Calculated properties

Q: What does DFT (r2SCAN) give for IrPd$_{2}$Sn$_{4}$ [R$\bar{3}$m, #166]?
A: The ⟨ε$_{2}$^inter⟩ (800–2500 nm) is 25.

Q: What does DFT (r2SCAN) give for Rb$_{2}$LaNpO$_{6}$ [Fm$\bar{3}$m, #225]?
A: The highest NQR transition frequency for O is 0.576 MHz.

Task: estimate the r2SCAN+rVV10 result for BaSn$_{3}$Te$_{4}$ [Cmmm, #65].
Answer: Pugh's ratio B/G 1.85, longitudinal speed of sound 3.46 km/s, sound velocity v$_{T}$ (shear mode) 1.94 km/s, v$_{m}$ 2.15 km/s, Debye temperature (Θ$_{D}$) 197 K and minimum lattice thermal conductivity 0.38 W/(m K)

Task: estimate the DFT (r2SCAN) result for ZrNbAs [Pnma, #62].
Answer: elastic modulus c$_{11}$ 280 GPa, elastic modulus c$_{12}$ 136 GPa, elastic modulus c$_{13}$ 84.8 GPa, elastic modulus c$_{22}$ 246 GPa, elastic modulus c$_{23}$ 109 GPa and elastic modulus c$_{33}$ 310 GPa

Task: estimate the r2SCAN+U shifted to the HSE06 gap result for Ba$_{2}$CrO$_{4}$ [P2$_{1}$/m, #11].
Answer: direct absorption edge (α = 1 μm⁻¹) 3.48 eV, theoretical excess of the optical onset over the energy gap 0.02 eV, direct absorption edge (α = 10 μm⁻¹) 3.58 eV, direct optical absorption coefficient α at λ = 589 nm 0.00 per μm and ideal solar cell efficiency η (thickness L = 0.5 μm, direct absorption) 1.3 %

Q: What does DFT (r2SCAN) give for YPt$_{2}$Sn$_{2}$ [P4/nmm, #129]?
A: The R(450 nm) is 42 %, the R(550 nm) is 45 %, the R(633 nm) is 57 % and the R(650 nm) is 58 %.

Q: What does DFT (r2SCAN) give for Zr2Mn5AlB2 [P4/mbm]?
A: The avg. Bader vol. (Zr) is 13.2 Å3, the avg. Bader vol. (Mn) is 13.4 Å3, the avg. Bader vol. (Al) is 13.0 Å3 and the avg. Bader vol. (B) is 10.7 Å3.

Q: What does DFT (r2SCAN) give for HfCo$_{2}$Ga$_{5}$ [I4/mmm, #139]?
A: The absolute value of eQV_zz/h at the cobalt nucleus is 17.2 MHz and the highest NQR transition frequency for Co is 3.68 MHz.